Calculated properties

compound  symmetry  method  remark  net magnetization [μB per atom]
Zr6TlAl  P4/mmm  r2SCAN meta-GGA  -  0.00
KNaZnP2O7  P2_1/c  r2SCAN meta-GGA  -  0.00
ordered Cd0.5Zn0.5SnAs2  I-4  r2SCAN meta-GGA  -  0.00
Hf5BN4  I4/m  r2SCAN meta-GGA  -  0.00
Zn15Ge16BiP32  I-4  r2SCAN meta-GGA  -  0.00
Mn2Pt5Ge  Pbam  r2SCAN meta-GGA  -  0.00
Zn8MnAl15O32  C2/m  r2SCANh  the magnetic order is undecided  0.07
Ba2PdGa  R3m  optB86b-vdW  -  0.00